Computed values

Crystal & Space group & System & Method & Remark & Result \\
\hline
pristine GaN (10$\bar{1}$0) facet & - & O atom (bonded to C, and to Ga of the surface) of intact adsorbed Mo(CO)6, surface concentration Γ = 1.01 nm⁻² & r2SCAN on r2SCAN+rVV10 geometries & - & ground-state Bader charge of O -1.23 e; O Bader charge (core-hole state, incl. hole charge) -0.75 e; screening electrons gained by the adsorbate with the core hole (Bader count, which overstates charge transfer) 0.36 \\
α-cristobalite SiO2(101) with 4.9 Si-H per nm² & - & O atom (in HO2; bonded to H and O; donating an H bond to O) of reacted O3 (split into OH (with H from the slab, on Si) and HO2 (with H from the slab, on Si)), coverage 0.61 per nm² & r2SCAN on r2SCAN+rVV10 geometries & other products may be lower; less sure, as electrons probably drifted into a level that the hole pulls down & O Bader charge (core-hole state, incl. hole charge) -0.47 e; screening electrons gained by the adsorbate with the core hole (Bader count, which overstates charge transfer) 0.21 \\
alpha-SnO & - & pair made of a substitutional F impurity at the O site and a substitutional Na impurity at the Sn site, charge 0, atom: O with 3 Sn at 2.14 to 2.16 Å and 1 Na at 2.27 Å, 2.3 Å from the defect & r2SCAN meta-GGA & - & ground-state Bader charge of O -1.33 e; shift in the QTAIM atomic charge of O from its value in the defect-free crystal -0.01 e \\
hydroxylated β-Ga$_2$O$_3$(010) surface with 5.8 terminal and 5.8 bridging OH groups per nm² & - & surface O atom (bonded to 2 Ga, and to Ga of the adsorbate; 1.7 Å below the adsorbate-free surface's top heavy atom) beside the adsorbed product of the step O-GaEt2* + O3 → O-GaEt(CH2CH2-OOOH)* (earlier: GaEt3 binds at O-H and loses Et as C2H6), surface concentration Γ = 0.73 nm⁻² & r2SCAN on r2SCAN+rVV10 geometries & the product may have lower forms & ground-state Bader charge of O -1.28 e; O Bader charge (core-hole state, incl. hole charge) -0.78 e \\
Si(100)-(2×1) slab with one OH at the same end of every dimer in a row and one H at the opposite end & - & surface O atom (bonded to H and Si, and to Ta of the adsorbate; donating an H bond to O; 0.1 Å below the adsorbate-free surface's top heavy atom) beside intact adsorbed TaF5, surface concentration Γ = 0.85 nm⁻² & r2SCAN on r2SCAN+rVV10 geometries & the surface is metastable, as it has a lower form & ground-state Bader charge of O -1.45 e; O Bader charge (core-hole state, incl. hole charge) -0.93 e \\
hafnon (HfSiO$_4$) & - & pair made of a substitutional B impurity at the Si site and H at an interstitial site, defect charge of 0 & r2SCAN meta-GGA & - & average net Bader charge of 2 oxygen atoms at a distance of 3.8 Å from the defect centre -1.48 e; Bader atomic charge at a single O site (distance to defect centre: 4.0 Å) -1.48 e; Bader atomic charge at a single O site (distance to defect centre: 5.0 Å) -1.48 e \\
monoclinic HfO$_2$ & - & pair made of a substitutional Sr impurity at the Hf site and Cu at an interstitial site, defect charge of -1 & r2SCAN meta-GGA & - & Bader atomic charge at a single O site (distance to defect centre: 2.8 Å) -1.35 e; Bader atomic charge at a single Hf site (distance to defect centre: 3.1 Å) 2.56 e; Bader atomic charge at a single O site (distance to defect centre: 3.1 Å) -1.36 e; Bader atomic charge at a single O site (distance to defect centre: 3.2 Å) -1.30 e; Bader atomic charge at a single O site (distance to defect centre: 3.4 Å) -1.34 e; Bader atomic charge at a single O site (distance to defect centre: 3.5 Å) -1.31 e \\
HfZrO4 & Pc & Ta on Hf's site next to Y on Hf's site, polar orthorhombic phase, Hf and Zr in alternate (001) planes, charge 0, atom: O with 1 Ta at 1.89 Å, 1 Zr at 2.24 Å and 1 Y at 2.33 Å, 1.9 Å from the defect & r2SCAN meta-GGA & - & ground-state Bader charge of O -1.25 e; shift in the QTAIM atomic charge of O from its value in the defect-free crystal 0.07 e \\
monoclinic ZrO$_2$ & - & substitutional Cl impurity at the O site, O site (3 × Zr, 2.05–2.16 Å), q = +3 & r2SCAN meta-GGA & metastable, as the same atoms form a lower defect & average net Bader charge of 2 oxygen atoms at a distance of 3.4 Å from the defect centre -1.31 e; Bader atomic charge at a single O site (distance to defect centre: 3.5 Å) -1.31 e; Bader atomic charge at a single O site (distance to defect centre: 4.2 Å) -1.32 e; Bader atomic charge at a single O site (distance to defect centre: 4.3 Å) -1.33 e \\
hydroxyl-terminated hexagonal La$_2$O$_3$(0001) with a surface OH density of 10.0 nm⁻² & - & surface O atom (bonded to 3 La, and to Al of the adsorbate; 0.3 Å below the adsorbate-free surface's top heavy atom) beside the adsorbed product of the step O-H* + AlMe3 → O-AlMe2* + CH4, surface concentration Γ = 0.83 nm⁻² & r2SCAN on r2SCAN+rVV10 geometries & one of several forms of this termination; the surface is metastable, as it has a lower form; the product may have lower forms; a little less sure, as it converged slowly & O Bader charge (core-hole state, incl. hole charge) -0.89 e \\
pristine TiN (100) facet & - & O atom (in C9H21O3Ti; bonded to C and Ti, and to Ti of the surface; one of 3 alike) of the adsorbed product of the step Ti(OiPr)4 → Ti(OiPr)3* + OiPr*, surface concentration Γ = 0.86 nm⁻² & r2SCAN on r2SCAN+rVV10 geometries & not fully relaxed in its magnetic state; the product may have lower forms & ground-state Bader charge of O -1.23 e; max–min spread in initial-state O 1s chemical shifts among like atoms 0.06 eV \\
zircon-type ZrSiO$_4$ & - & pair made of a substitutional P impurity at the Si site and H at an interstitial site, charge 0, atom: O with 1 P at 1.63 Å and 2 Zr at 2.13 to 2.19 Å, 1.6 Å from the defect & r2SCAN meta-GGA & - & ground-state Bader charge of O -1.41 e; shift in the QTAIM atomic charge of O from its value in the defect-free crystal 0.07 e \\
hydroxyl-covered anatase TiO$_2$(001) with a terminal OH density of 4.7 × 10¹⁴ cm⁻² & - & O atom (bonded to H and C; donating an H bond to O) of intact adsorbed EtCOOH, surface concentration Γ = 0.78 nm⁻² & r2SCAN on r2SCAN+rVV10 geometries & the real surface's full reconstruction is left out & ground-state Bader charge of O -1.23 e; O Bader charge (core-hole state, incl. hole charge) -0.70 e; screening electrons gained by the adsorbate with the core hole (Bader count, which overstates charge transfer) 0.20 \\
cubic Y$_2$O$_3$ & - & pair made of a substitutional Si impurity at the Y site and a substitutional Zr impurity at the Y site, charge -2, on the Y site with 6 O at 2.25 to 2.33 Å and the Y site with 6 O at 2.28 Å, atom: O with 1 Zr at 1.95 Å and 2 Y at 2.19 to 2.35 Å, 2.0 Å from the defect & r2SCAN meta-GGA & - & ground-state Bader charge of O -1.35 e; shift in the QTAIM atomic charge of O from its value in the defect-free crystal 0.12 e \\
rhombohedral perovskite AlLaO$_3$ & - & substitutional Sb impurity at the Al site, defect charge of 0 & r2SCAN meta-GGA & - & average net Bader charge of 3 oxygen atoms at a distance of 2.1 Å from the defect centre -1.46 e; average net Bader charge of 3 oxygen atoms at a distance of 2.2 Å from the defect centre -1.46 e; Bader atomic charge at a single La site (distance to defect centre: 3.2 Å) 2.08 e; average net Bader charge of 3 lanthanum atoms at a distance of 3.3 Å from the defect centre 2.14 e; average net Bader charge of 3 lanthanum atoms at a distance of 3.4 Å from the defect centre 2.14 e; Bader atomic charge at a single La site (distance to defect centre: 3.5 Å) 2.15 e \\
α-quartz GeO$_2$ & P3$_1$21 & pair made of a substitutional F impurity at the O site and a vacancy on the Ge sublattice, charge -3, atom: O with 2 Ge at 1.75 to 1.90 Å, part of the defect & r2SCAN meta-GGA & - & ground-state Bader charge of O -1.23 e; shift in the QTAIM atomic charge of O from its value in the defect-free crystal 0.03 e \\
sapphire (Al$_2$O$_3$) & - & pair made of a substitutional Ga impurity at the Al site and Cu at an interstitial site, charge +1, atom: O with 3 Al at 1.85 to 1.98 Å and 1 Ga at 1.87 Å, 1.9 Å from the defect & r2SCAN meta-GGA & - & ground-state Bader charge of O -1.56 e; shift in the QTAIM atomic charge of O from its value in the defect-free crystal 0.12 e \\
W(110)/m-HfO$_2$(010)/W(110) stack with 5.6 extra O atoms per nm² & - & O atom (bonded to 2 Hf at 1.95 to 1.99 Å and 1 W at 2.15 Å; 2.0 Å from the defect's centre; 2.2 Å into the monoclinic HfO2(010) from the electrode's outer plane) at an O vacancy (3.9 Å into the monoclinic HfO2(010) from the electrode's outer plane) in a stack & r2SCAN meta-GGA & one small model of the interface; includes a wider rearrangement of the stack & ground-state Bader charge of O -1.32 e; occupancy gain of the atom carrying the core hole (states within about ±1 eV of E$_F$) -0.01 \\
fluorinated bixbyite In2O3(111), with 3.4 bridging F per nm² & - & surface O atom (bonded to H and 3 In; 0.9 Å below the adsorbate-free surface's top heavy atom) beside reacted hexafluoroacetylacetone (enol) (split into C5HF6O2 (on In) and H (on O)), coverage 0.56 per nm² & r2SCAN on r2SCAN+rVV10 geometries & other products may be lower & ground-state Bader charge of O -1.31 e; O Bader charge (core-hole state, incl. hole charge) -0.86 e \\
h-BN & P6$_3$/mmc & pair made of a substitutional C impurity at the B site and a substitutional O impurity at the N site, at the measured lattice, charge 0, atom: O with 2 B at 1.39 Å, part of the defect & r2SCAN meta-GGA & - & ground-state Bader charge of O -1.57 e \\
monoclinic HfO2(010) between Mo(110) electrodes with 5.6 more O per nm² & - & O atom (bonded to 1 Al at 2.06 Å and 3 Hf at 2.08 to 2.23 Å; bonded to the added Al; 4.4 Å into the monoclinic HfO2(010) from the electrode's outer plane) at Al on Hf's site (3.3 Å into the monoclinic HfO2(010) from the electrode's outer plane) in a stack & r2SCAN meta-GGA & one small model of the interface; atoms move off their sites & ground-state Bader charge of O -1.44 e; occupancy gain of the atom carrying the core hole (states within about ±1 eV of E$_F$) 0.00 \\
hydroxylated wurtzite ZnO(10$\bar{1}$0) with 3.0 terminal OH, 3.0 bridging OH and 3.0 H$_2$O per nm² & - & surface O atom (bonded to H and Zn, and to Zn of the adsorbate; accepting an H bond from O; 0.1 Å above the adsorbate-free surface's top heavy atom) beside the adsorbed product of the step O-H* + ZnEt2 → O-ZnEt* + C2H6, surface concentration Γ = 0.75 nm⁻² & r2SCAN on r2SCAN+rVV10 geometries & the product may have lower forms & ground-state Bader charge of O -1.28 e; O Bader charge (core-hole state, incl. hole charge) -0.83 e \\
additional O atom in a-W$_{50}$Si$_{20}$N$_{30}$ & - & highest transition state along the easiest infinite diffusion path in a single cell, W neighbor distances 1.90/2.00/2.08 Å & r2SCAN meta-GGA & a learned potential made the glass & net Bader charge of the oxygen atom -1.18 e; partial atomic volume Ω_O (rough estimate) 11.3 Å³; maximum host-atom displacement (Si atom) 0.95 Å \\
GaP & F$\bar{4}$3m & O_P at the (111) CTB, rotation-type twin, total supercell charge +1 & r2SCAN (VASP) & - & Q$_{Bader}$(O), site nearest the fault plane -1.2 e; d$_{min}$(O–Ga) at the site closest to the fault plane 2.019 Å; distance of the O atom from its nominal position when occupying the site nearest the fault plane 0.42 Å; oxygen Bader net charge away from the fault (bulk-like site) -1.2 e; distance from O to its nearest Ga neighbor in the bulk-like region far from the fault 2.027 Å; off-center displacement of O far from the fault 0.38 Å \\
monoclinic ZrO$_2$(010) sandwiched between TiN(001) electrodes with an excess of 5.5 O atoms/nm² & - & O atom (bonded to 1 C at 1.30 Å, 1 Ti at 2.08 Å and 1 Zr at 2.18 Å; bonded to the added C; 1.7 Å into the monoclinic ZrO2(010) from the electrode's outer plane) at interstitial C (1.3 Å outside the electrode's outer plane) in a stack & r2SCAN meta-GGA & one small model of the interface & ground-state Bader charge of O -1.31 e; occupancy gain of the atom carrying the core hole (states within about ±1 eV of E$_F$) 0.00 \\
pristine Cu$_2$O (111) facet & - & O atom (bonded to C, and to Cu of the surface; accepting an H bond from O) of intact adsorbed acetylacetone (enol), surface concentration Γ = 0.81 nm⁻² & r2SCAN on r2SCAN+rVV10 geometries & another termination may be more stable; the surface is metastable, as it has a lower form; includes a rearrangement of the slab & ground-state Bader charge of O -1.20 e \\
zinc-blende ZnS(110) with one H$_2$S per outermost Zn, two thirds intact and one third as SH + H & - & O atom (bonded to Mo; accepting an H bond from S; one of 2 alike) of intact adsorbed MoO2Cl2, surface concentration Γ = 0.82 nm⁻² & r2SCAN on r2SCAN+rVV10 geometries & the surface is metastable, as it has a lower form & ground-state Bader charge of O -0.86 e; max–min spread in initial-state O 1s chemical shifts among like atoms 0.11 eV \\
AlN(0001) slab with three F adatoms per four first-layer Al atoms & - & O atom (bonded to H and C, and to Al of the surface; donating an H bond to F) of intact adsorbed acetylacetone (enol), surface concentration Γ = 1.00 nm⁻² & r2SCAN on r2SCAN+rVV10 geometries & the slab has an unscreened polarization field; a bond of the surface opens & ground-state Bader charge of O -1.35 e; O Bader charge (core-hole state, incl. hole charge) -0.83 e; screening electrons gained by the adsorbate with the core hole (Bader count, which overstates charge transfer) 0.15 \\
clean c-TaN(100) with a distorted structure & - & O atom (bonded to H and C, and to Ta of the surface) of intact adsorbed CF3COOH, surface concentration Γ = 0.65 nm⁻² & r2SCAN on r2SCAN+rVV10 geometries & the thin slab distorts; the surface is metastable, as it has a lower form & ground-state Bader charge of O -1.16 e; O Bader charge (core-hole state, incl. hole charge) -0.77 e; screening electrons gained by the adsorbate with the core hole (Bader count, which overstates charge transfer) 0.49 \\